DFT results

monoclinic HfO2 in P21/c, Lu on Hf's site next to interstitial Cu, charge -1, spin 1/2, about C1 symmetry, nucleus: O with 4 Hf at 2.11 to 2.30 Å, 2.87 Å from the atom with the most spin | r²SCAN on HSE06 geometries (remark: this charge is never the stable one) | ¹⁷O quadrupolar coupling constant CQ: -0.49 MHz | site spin magnetisation (Voronoi-cell integration): 0.064 electrons